{"compound": "WOs", "space_group": "P-6m2", "method": "r2SCAN", "formation energy from the elements [eV per atom]": 0.14}